Relaxed structures from a DFT study of Al at the Σ17 (530)[001] symmetric tilt grain boundary in bcc Mo

They can include metastable forms and reference structures, such as a clean host or a free molecule. Learned potentials proposed many of the starting structures, and made any amorphous part.

A bicrystal and its third vector (AlMo143), relaxed in r2SCAN:
144
Lattice="9.4523 0 -0.0028 4.7262 9.186 0.0073 -0.0079 0.0251 26.3626" pbc="T T T"
Mo 3.286 4.907 0.523
Mo 6.437 4.902 0.522
Mo 9.587 4.904 0.515
Mo 4.814 7.1 0.645
Mo 7.966 7.1 0.657
Mo 11.117 7.102 0.653
Mo 2.116 0.148 1.606
Mo 5.265 0.15 1.605
Mo 8.416 0.146 1.603
Mo 3.644 2.29 1.946
Mo 6.796 2.29 1.947
Mo 9.945 2.292 1.941
Mo 5.048 4.44 2.577
Mo 8.2 4.439 2.576
Mo 11.35 4.437 2.575
Mo 3.484 6.64 3.048
Mo 6.635 6.639 3.045
Mo 9.786 6.636 3.035
Mo 5.146 8.758 3.638
Mo 8.299 8.759 3.645
Mo 11.447 8.758 3.644
Mo 1.991 1.766 4.178
Mo 5.14 1.772 4.179
Mo 8.29 1.769 4.177
Mo 3.541 3.915 4.696
Mo 6.692 3.914 4.696
Mo 9.842 3.921 4.701
Mo 5.111 6.08 5.239
Mo 8.261 6.08 5.228
Mo 11.413 6.08 5.227
Mo 6.696 8.228 5.795
Mo 9.846 8.228 5.781
Mo 12.998 8.232 5.792
Mo 3.549 1.215 6.318
Mo 6.703 1.213 6.317
Mo 9.85 1.208 6.313
Mo 1.965 3.367 6.858
Mo 5.115 3.361 6.876
Mo 8.266 3.366 6.86
Mo 3.548 5.529 7.387
Mo 6.69 5.532 7.387
Mo 9.845 5.556 7.41
Mo 5.128 7.69 7.95
Mo 8.27 7.692 7.94
Mo 11.445 7.692 7.935
Mo 5.128 0.629 8.495
Mo 1.971 0.671 8.484
Mo 8.278 0.671 8.487
Mo 3.521 2.815 9.009
Mo 6.667 2.818 9.008
Mo 9.822 2.805 9.001
Mo 5.085 5.023 9.532
Mo 8.225 4.99 9.509
Mo 11.401 4.987 9.502
Mo 6.778 7.132 10.148
Mo 13.03 7.133 10.142
Al 9.911 7.117 10.239
Mo 0.472 0.14 10.598
Mo 3.617 0.15 10.605
Mo 6.784 0.167 10.601
Mo 1.849 2.298 11.244
Mo 5.006 2.309 11.226
Mo 8.164 2.302 11.254
Mo 9.709 4.486 11.54
Mo 3.392 4.44 11.569
Mo 6.531 4.441 11.565
Mo 5.455 6.692 12.555
Mo 11.769 6.673 12.594
Mo 10.097 8.848 12.616
Mo 6.959 8.89 12.647
Mo 13.272 8.883 12.653
Mo 8.631 6.621 12.763
Mo 4.571 4.311 13.702
Mo 7.71 4.295 13.702
Mo 10.86 4.306 13.692
Mo 9.341 2.119 13.822
Mo 3.024 2.117 13.866
Mo 6.167 2.102 13.865
Mo 5.764 9.083 14.773
Mo 8.92 9.108 14.768
Mo 12.057 9.083 14.774
Mo 4.225 6.94 15.128
Mo 7.371 6.948 15.14
Mo 10.527 6.941 15.139
Mo 2.808 4.797 15.742
Mo 9.109 4.793 15.744
Mo 5.96 4.793 15.757
Mo 4.375 2.599 16.228
Mo 7.525 2.592 16.222
Mo 10.673 2.599 16.217
Mo 2.723 0.473 16.817
Mo 5.87 0.473 16.822
Mo 9.02 0.473 16.817
Mo 9.026 7.467 17.349
Mo 5.873 7.463 17.358
Mo 12.179 7.463 17.354
Mo 4.318 5.316 17.876
Mo 7.471 5.317 17.875
Mo 10.622 5.316 17.872
Mo 2.748 3.157 18.409
Mo 5.899 3.154 18.413
Mo 9.049 3.156 18.409
Mo 1.167 1.003 18.968
Mo 4.318 1.003 18.969
Mo 7.47 1.002 18.967
Mo 4.316 8.023 19.494
Mo 7.464 8.023 19.496
Mo 10.617 8.022 19.493
Mo 5.897 5.863 20.049
Mo 9.049 5.865 20.043
Mo 12.198 5.862 20.044
Mo 4.319 3.698 20.576
Mo 7.471 3.698 20.575
Mo 10.621 3.699 20.572
Mo 2.736 1.545 21.126
Mo 5.888 1.545 21.129
Mo 9.039 1.545 21.127
Mo 5.89 8.57 21.666
Mo 9.041 8.57 21.663
Mo 12.192 8.571 21.664
Mo 4.34 6.425 22.188
Mo 7.491 6.424 22.188
Mo 10.641 6.423 22.185
Mo 2.772 4.221 22.717
Mo 5.922 4.222 22.719
Mo 9.074 4.222 22.712
Mo 1.104 2.103 23.325
Mo 4.255 2.104 23.325
Mo 7.405 2.105 23.325
Mo 7.393 9.093 23.782
Mo 10.543 9.092 23.783
Mo 13.694 9.094 23.782
Mo 5.995 6.939 24.418
Mo 9.145 6.938 24.41
Mo 12.297 6.94 24.414
Mo 4.467 4.799 24.756
Mo 7.618 4.8 24.756
Mo 10.769 4.802 24.753
Mo 2.425 2.564 25.725
Mo 5.575 2.562 25.723
Mo 8.727 2.562 25.725
Mo 0.902 0.359 25.841
Mo 4.05 0.36 25.84
Mo 7.203 0.366 25.838
